HfNiAl (P-62m, hexagonal), Ni-site Ag (6-fold site), 1 out of 9 by GGA-PBEsol → density of states within about 0.4 eV of the Fermi level 0.476 states/eV per atom
Nb2BGe (P6_3/mmc, hexagonal), neutral antisite Ge on the B sublattice, 32 atoms per supercell by WC (remark: doubtful) → density of states within about 0.4 eV of the Fermi level 0.463 states/eV per atom
Cu3Ta2O8 (P-1) by AM05 (remark: not the ground state) → density of states within about 0.4 eV of the Fermi level 0.410 states/eV per atom, spin polarisation near the Fermi level -16.21 %, largest spin moment on one atom 0.503 μB
TiCoAgAl (P4mm, tetragonal), neutral antisite Al on the Ag sublattice, 32 atoms per supercell by r²SCAN → density of states within about 0.4 eV of the Fermi level 0.596 states/eV per atom, spin polarisation near the Fermi level 33.42 %, net spin moment of the cell 8.565 μB, largest spin moment on one atom 0.956 μB
Ru3Co4Cu (Cm, monoclinic) by r²SCAN → density of states within about 0.4 eV of the Fermi level 0.947 states/eV per atom, spin polarisation near the Fermi level -24.82 %, largest spin moment on one atom 1.928 μB
La2Ga2Sn (P4/mbm, tetragonal), Sn-site Al, 1 out of 6 by HSE06 → density of states within about 0.4 eV of the Fermi level 0.425 states/eV per atom
HfNb3CN2 (C2, monoclinic), Nb-site Sb (site 3 of 3), 1 out of 15 by optB88-vdW → density of states within about 0.4 eV of the Fermi level 0.409 states/eV per atom
Sc5BiSe4 (Immm, orthorhombic), neutral missing Se atom (site 2 of 2), 30 atoms per supercell by SOGGA11 → density of states within about 0.4 eV of the Fermi level 0.600 states/eV per atom
SrMgHfPt2 (I-4m2, tetragonal) by HSE06 → density of states within about 0.4 eV of the Fermi level 0.502 states/eV per atom
Ni3In (P63/mmc), Cu substituting for Ni, 1 in 18 by SOGGA → density of states within about 0.4 eV of the Fermi level 1.186 states/eV per atom, spin polarisation near the Fermi level -10.98 %, largest spin moment on one atom 0.118 μB
CdB2 (P6/mmm, hexagonal) by BLYP → density of states within about 0.4 eV of the Fermi level 0.238 states/eV per atom
Mn2Si3Ge (Amm2) by HSE12s → density of states within about 0.4 eV of the Fermi level 0.340 states/eV per atom, spin polarisation near the Fermi level 6.95 %, largest spin moment on one atom 3.089 μB
Sc2ZrNi4Si4 (Immm, orthorhombic), Si-site Ge (9-fold site), x_Ge = 12.5% by HISS → density of states within about 0.4 eV of the Fermi level 0.316 states/eV per atom
TaFeB4 (P6/mmm), neutral Ta vacancy, 24-atom cell by r²SCAN → density of states within about 0.4 eV of the Fermi level 0.444 states/eV per atom
In2Al2N3Sb (Pm) by HSE12 → density of states within about 0.4 eV of the Fermi level 0.100 states/eV per atom
Ti2Ir3Pt3 (Pmmm, orthorhombic) by HSE06 → density of states within about 0.4 eV of the Fermi level 0.360 states/eV per atom
Sb4SeTe5 (Imm2, orthorhombic), neutral antisite Te on the Sb sublattice (site 4 of 4), 30 atoms per supercell by GGA-PBEsol → density of states within about 0.4 eV of the Fermi level 0.546 states/eV per atom
Y3Zr2N4 (P-3m1, trigonal) by r²SCAN-L → density of states within about 0.4 eV of the Fermi level 0.403 states/eV per atom
Ti4CoAl3 (Cm, monoclinic), Co-site Pt, 1 out of 5 by HSE06 → density of states within about 0.4 eV of the Fermi level 0.541 states/eV per atom
Ti3Cr3CN5 (P3m1, trigonal), N-site B (site 1 of 5), 1 out of 20 by r²SCAN+rVV10 (remark: not the ground state) → density of states within about 0.4 eV of the Fermi level 0.358 states/eV per atom, spin polarisation near the Fermi level 38.94 %, largest spin moment on one atom 2.584 μB
Nb2Te (P4/nmm, tetragonal) by r²SCAN+D3(BJ) → density of states within about 0.4 eV of the Fermi level 0.623 states/eV per atom
SrRhF6 (R-3m, rhombohedral), neutral missing F atom, 24 atoms per supercell by LDA → density of states within about 0.4 eV of the Fermi level 0.707 states/eV per atom, spin polarisation near the Fermi level -30.23 %, net spin moment of the cell 1.805 μB, largest spin moment on one atom 0.526 μB
SrCa5Ag6 (P2/m, monoclinic) by BEEF-vdW → density of states within about 0.4 eV of the Fermi level 0.693 states/eV per atom
SnZnGe2O6 (R3, rhombohedral), neutral F interstitial, 40 atoms per supercell by HSE06 → density of states within about 0.4 eV of the Fermi level 0.036 states/eV per atom
NbAu2 (P6/mmm, hexagonal), Au-site Fe, 1 out of 18 by GGA-PBEsol → density of states within about 0.4 eV of the Fermi level 0.455 states/eV per atom, spin polarisation near the Fermi level -29.15 %, largest spin moment on one atom 1.953 μB
NbVC (C2/m, monoclinic), neutral missing C atom (next to 4 Nb and 2 V), 36 atoms per supercell by r²SCAN+SOC → density of states within about 0.4 eV of the Fermi level 0.611 states/eV per atom
SnSi3C2Ge2 (Fmm2, orthorhombic), neutral antisite Ge on the Sn sublattice, 32 atoms per supercell by GGA-PBEsol → density of states within about 0.4 eV of the Fermi level 0.248 states/eV per atom
Co3Si (P6_3/mmc, hexagonal), Co-site In, 1 out of 18 by r²SCAN → density of states within about 0.4 eV of the Fermi level 1.078 states/eV per atom
Ta2Sn2S7Se (P3m1, trigonal), S-site P (site 1 of 7), 1 out of 28 by HSE06+D3(BJ) → density of states within about 0.4 eV of the Fermi level 0.258 states/eV per atom
purple plague (AuAl2) (Fm-3m, cubic), Al-site Mg, 1 out of 32 by SG4 (remark: doubtful) → density of states within about 0.4 eV of the Fermi level 0.340 states/eV per atom
TiAu8 (I4/mmm, tetragonal), neutral missing Au atom (next to 10 Au and 2 Ti), 27 atoms per supercell by r²SCAN+SOC → density of states within about 0.4 eV of the Fermi level 0.654 states/eV per atom
Ca2IrSi (R3m, rhombohedral), neutral missing Si atom, 28 atoms per supercell by r²SCAN → density of states within about 0.4 eV of the Fermi level 0.620 states/eV per atom